Calculated properties

[HSE06] Y2CrMnO6(010) (P2_1/c), 11.3 Å film (remark: not the ground state): VBM depth below vacuum = 5.86 eV
[HSE06] PdNiF2 (R-3m), (11-20) surface, 7.1 Å film: VBM depth below vacuum = 4.71 eV
[PBEsol] Ba2PdO3(001) (Immm), 13.2 Å film: VBM depth below vacuum = 2.30 eV
[r²SCAN+D4] CuB2C8N8, phosphorus-on-nitrogen substitution (site 1 of 3) in a sheet, 1 in 8 (remark: doubtful): VBM depth below vacuum = 6.99 eV
[r²SCAN+SOC] RbNa2AuO2(001) (Pnnm), 10.1 Å film: VBM depth below vacuum = 3.01 eV
[HISS] CdAlSbS(11-20) (R3m), 8.5 Å film: VBM depth below vacuum = 5.93 eV
[r2SCAN] MgTiIrAl (F-43m), (110) surface, 4.4 Å film: VBM depth below vacuum = 4.17 eV
[r2SCAN] Cs4RuO4(100) (I4/m), 12.8 Å film (remark: not the ground state): VBM depth below vacuum = 1.58 eV